Computed values

[r²SCAN+rVV10] KOsOBr4 (space group C2/m): hole eff. mass (b direction) = 0.75 m_e, mh at 3° to [100] = 1.6 m_e, hole effective mass at 3° from the normal to the ab plane = 18 m_e
[r²SCAN+U] Ba₂V₂F₁₁ (space group P3₂, no. 145): formation energy relative to the convex hull = 105 meV atom⁻¹, theoretical density = 3.65 g/cm³
[r2SCAN] Sr2Rh4Bi3Sb (space group P-4m2): average Bader volume per Sr atom = 19.6 Å³, average Bader volume per Rh atom = 23.2 Å³, average Bader volume per Bi atom = 26.5 Å³, average Bader volume per Sb atom = 25.0 Å³
[r²SCAN+rVV10] Rb₂KCdCl₅ (space group Immm, no. 71): Rb 4p electron count per atom (filled states) = 6.0, occupied Rb 4p band centre relative to the VBM = -8.84 eV, K 3p electron count per atom (filled states) = 6.0, occupied K 3p band centre relative to the VBM = -12.20 eV, Cd 4d electron count per atom (filled states) = 10, occupied Cd 4d band centre relative to the VBM = -6.53 eV
[r2SCAN] Ti4GaSn (space group P-6m2): saturation magnetisation μ_0M_s = 0.098 T, Fermi-level spin polarization = -37 %
[r2SCAN] SrIr₂Ga₉ (space group P6/mmm, no. 191): avg. Bader charge (Sr) = 1.42 e, avg. Bader charge (Ir) = -1.46 e, avg. Bader charge (Ga) = 0.17 e
[r²SCAN+rVV10] Sr₂P₂Se₆ (space group P2₁/c, no. 14): average Bader volume per Sr atom = 19.6 Å³, average Bader volume per P atom = 14.7 Å³, average Bader volume per Se atom = 33.0 Å³
[r²SCAN+rVV10] OsOF₅ (space group Pnma, no. 62): size of the spin moment per osmium atom with spin-orbit interaction included = 0.35 μB, spin contribution to the total magnetic moment with SOC = 0.96 μB per formula unit